Computed values

- La2NiPd3Sb4 (P-4m2, tetragonal): r2SCAN meta-GGA interband ε2 averaged over 800–2500 nm 31
- Ba3In2Ga2Ge4 (P-3m1): r2SCAN meta-GGA absolute value of eQV_zz/h at the gallium nucleus 3.84 MHz, highest ν_NQR(Ga) 1.92 MHz
- ScIr2Si4 (Pnma): r2SCAN meta-GGA Vzz(Sc) 2.56 ×10²¹ V/m², quadrupole asymmetry parameter for scandium 0.13, absolute value of eQV_zz/h at the scandium nucleus 13.6 MHz, highest ν_NQR(Sc) 2.91 MHz
- PbFeBrCl4 (P-1, triclinic): r2SCAN+U+rVV10 shifted to the HSE06 gap refractive index n (λ → ∞) 1.99, high-frequency dielectric constant 3.98, refractive index at a wavelength of 589 nm 2.12, long-wavelength Δn 0.126, double refraction for 589 nm light 0.164, direct absorption onset at α = 1 μm⁻¹ 2.78 eV
- Bi2MgRuO6 (P21/c, monoclinic): r2SCAN meta-GGA average QTAIM atomic volume of Bi 17.2 Å3, average QTAIM atomic volume of Mg 4.7 Å3, average QTAIM atomic volume of Ru 10.6 Å3, average QTAIM atomic volume of O 12.4 Å3
- YZr2Cu6 (P6/mmm, hexagonal): r2SCAN meta-GGA mean Bader charge on yttrium atoms 1.53 e, mean Bader charge on zirconium atoms 1.46 e, mean Bader charge on copper atoms -0.74 e
- BaMg4Al (Pmma, orthorhombic): r2SCAN meta-GGA Vzz(Ba) 5.29 ×10²¹ V/m², quadrupole asymmetry parameter for barium 0.22, absolute value of eQV_zz/h at the barium nucleus 30.2 MHz, highest ν_NQR(Ba) 15.2 MHz, Vzz(Al) -1.04 ×10²¹ V/m², quadrupole asymmetry parameter for aluminum 0.25
- CsMnPuCl6 (P312, trigonal): r2SCAN+U+rVV10 shifted to the HSE06 gap real part of the refractive index at 589 nm with the electric field perpendicular to c 1.62, refractive index along the c axis at 589 nm 1.60
- Hf2Pd9Bi (P4/mmm, tetragonal): r2SCAN meta-GGA L* (CIELAB colour) 81, CIELAB a* -2, CIE 1976 b* coordinate -2, CIELAB chroma C* 3
- C18H8N2 (P21/c, monoclinic): r2SCAN+rVV10 elastic constant C46 9.1 GPa
- peretaite (CaSb4O4(SO4)2(OH)2·2H2O): r2SCAN+rVV10 shifted to the HSE06 gap direct absorption onset at α = 1 μm⁻¹ 5.17 eV, theoretical onset–gap separation (E_onset − E_gap) 0.22 eV, direct absorption onset at α = 10 μm⁻¹ 5.36 eV, optical absorption coefficient for vertical transitions at a wavelength of 589 nm 0.00 per μm, theoretical maximum power conversion efficiency of a 0.5 μm thick solar cell from direct absorption 0.0 %
- SrLa2Cu2 (P4/mbm, tetragonal): r2SCAN meta-GGA width of the hyperbolic frequency range 0.00 eV, interband ε2 averaged over 800–2500 nm 39
- Rb5Hg19 (I4/m, tetragonal): r2SCAN meta-GGA Fermi-level density of states 0.31 per eV per atom
- Ra2CrN3 (P-1, triclinic): r2SCAN with spin–orbit coupling spin-orbit-induced spin splitting in the valence band 0.00 meV, α (VB spin splitting) 0.00 eV Å, conduction-band spin splitting Δc 0.00 meV, spin-splitting coefficient α for conduction electrons 0.00 eV Å
- La2MgCu3Ge4 (P-4m2, tetragonal): r2SCAN meta-GGA elastic constant C11 143 GPa, elastic constant C12 52.7 GPa, elastic constant C13 70.0 GPa, elastic constant C33 128 GPa, elastic constant C44 63.7 GPa, elastic constant C66 50.1 GPa
- Ba3PtAl10O20 (C2/m, monoclinic): r2SCAN meta-GGA elastic constant C44 83.3 GPa, elastic constant C55 78.6 GPa, elastic constant C66 58.9 GPa, elastic constant C15 5.4 GPa, elastic constant C25 10.1 GPa, elastic constant C35 -9.4 GPa
- MgPdGa5 (P4/mmm, tetragonal): r2SCAN meta-GGA bulk modulus B 77 GPa
- Li2CrVSe4 (P2/m, monoclinic): r2SCAN meta-GGA Js 0.39 T, spin polarization at the Fermi level 100 %
- La2HfN2Te2 (I4/mmm, tetragonal): r2SCAN meta-GGA electron band mass 0.36 m_0
- CH8N4O4S (P-1, triclinic): r2SCAN+rVV10 energy above hull (E_hull) 97 meV atom⁻¹, cohesive energy Ec 4.01 eV atom⁻¹, mass density 1.88 g/cm³
- C9H6O4Zn (P21/c, monoclinic): r2SCAN+rVV10 O 2p PDOS per atom integrated over occupied states 4.8, centre of gravity of the occupied O 2p states with respect to the top of the valence band -3.70 eV
- Ca2PdGa3 (Cm, monoclinic): r2SCAN meta-GGA plasma energy 4.03 eV, rms Fermi velocity ⟨v_F²⟩^(1/2) 6.45 ×10⁵ m/s, bulk resistivity × electron mean free path 21.0 ×10⁻¹⁶ Ω m², minimum unscreened plasma frequency 2.93 eV, maximum Drude plasma frequency 4.60 eV, ρλ along the most favorable axis 15.5 ×10⁻¹⁶ Ω m²
- La2Pt4CuSb3 (P-4m2, tetragonal): r2SCAN meta-GGA unscreened free-carrier plasma energy ħω_p 3.52 eV, minimum unscreened ħω_p over polarizations 2.21 eV, position of the lowest plasmon resonance 13.16 eV, solar absorptance αs (opaque) 49 %, light transmittance τv of a 10 nm layer 29 %, width of the hyperbolic frequency range 0.00 eV
- MoO2F2 (Pmc21): r2SCAN+rVV10 shortest Mo–O distance 1.71 Å, shortest Mo–F distance 1.84 Å